crystal, symmetry, case, method, remark, result
GaSb3Se3Te3, No. 6, same cell size and shape as InSb3Se3Te3, rVV10, -, lowest optical phonon at the zone centre (negative if imaginary) 33.62 cm⁻¹
Ir2Cu2Ag, No. 12, -, HSE06 hybrid DFT, -, volume 14.0 Å³/atom
Pd5Ni, No. 123, -, OFR2, -, magnetic moment 0.38 μB/atom
BF2, P21/c, at 1 GPa, PET-OMAD-S+D3(BJ) (machine-learned potential), doubtful: it relaxed to a cell whose proportions differ from the given one's by over 8%, lowest optical phonon at the zone centre (negative if imaginary) 50.86 cm⁻¹
Rb2TaSCl5, No. 107, -, GGA-PBEsol, doubtful, hole mass (harmonic mean over directions) 1.615 m_e
Ga2Te3, No. 109, -, PET-OMat-S (machine-learned potential), -, volume 37.2 Å³/atom
CaCdAl8O14, No. 5, uniaxially strained by -0.75% along [010], r2SCAN+D3(BJ), -, mean electronic relative permittivity 2.777; long-wavelength refractive index (mean over directions) 1.666
Mo2IrAl9, No. 149, -, AM05, -, density of states within about 0.4 eV of the Fermi level 0.333 states/eV per atom
tetragonal zircon BiVO4, No. 141, -, r2SCAN meta-GGA, -, shear modulus (Hill average) 37.71 GPa; Young's modulus (Hill average) 102.8 GPa; elastic constant C11 208.6 GPa; elastic constant C12 46.79 GPa; elastic constant C13 90.74 GPa; elastic constant C33 286.5 GPa
BaSrW2O8, No. 119, -, HSE06+BSE, -, binding energy of the lowest direct exciton 2.098 eV; energy of the lowest bright exciton 4.420 eV; refractive index at 589 nm with excitons 1.832
LiTaTe2, No. 194, -, GGA-PBEsol, -, elastic constant C13 35.88 GPa; elastic constant C33 78.20 GPa; elastic constant C44 35.64 GPa; Poisson's ratio (Hill average) 0.233; longitudinal speed of sound in a polycrystal 3.558 km/s; transverse speed of sound in a polycrystal 2.098 km/s
V2CP2, No. 12, -, HSE06+D3(BJ), -, density of states within about 0.4 eV of the Fermi level 0.274 states/eV per atom; highest zone-centre vibration of the computed cell 733.5 cm⁻¹
InZn, C2/m, -, HSE06 hybrid DFT, -, density of states within about 0.2 eV of the Fermi level 0.313 states/eV per atom; mean Fermi velocity 14.56 10⁵ m/s
AuAg4, No. 87, at a pressure of 10 GPa, r2SCAN meta-GGA, -, change in volume -6.974 %
Ca2AlSi, No. 38, same cell size and shape as Ca2GaSi, HISS, -, calculated band gap 0.00 eV
CdZnSSe, No. 115, -, N12, without LO-TO splitting, highest zone-center phonon 297 cm-1